Calculated properties

Formula, Space group, System, Method, Remark, Result
Pb5Rh4, "Fmmm, #69", "r2SCAN structure, axes a < b < c", PBEsol + Boltzmann transport with a constant mean free path, the same calculation in r2SCAN missed its lab check; a component's sign depends on the scattering that is assumed, "normal Hall coefficient at 295 K (low field along a, negative for n-type conduction) 4.36 ×10⁻¹⁰ m³/C; ordinary RH (B ∥ b, B → 0, 295 K) 1.09 ×10⁻¹⁰ m³/C; low-field ordinary Hall coeff. (295 K, B ∥ c, n-type negative) 5.57 ×10⁻¹⁰ m³/C; directionally averaged low-field Hall coefficient R0 at T = 295 K 3.67 ×10⁻¹⁰ m³/C"
LuRu, "Pm-3m, #221", r2SCAN structure, HSE06 + Boltzmann transport with a constant mean free path, the same calculation in r2SCAN missed its lab check, "ordinary RH (295 K, B → 0) 0.758 ×10⁻¹⁰ m³/C"